DFT results

| Crystal | Symmetry | Functional | Bulk elastic modulus [GPa] |
|---|---|---|---|
| Pd-Cu-Al compound PdCuAl2 | Fm-3m, cubic | PET-OMAD-S (machine-learned potential) | 137 |
| Ag2HfSe3 (silver hafnium selenide) | Imm2, orthorhombic | rev-vdW-DF2 | 46 |
| ordered Mg0.5Hg0.5S | Cm, monoclinic | PET-OMAD-S (machine-learned potential) | 53 |
| V-Ir compound VIr7 | Fm-3m, cubic | HSEsol | 406 |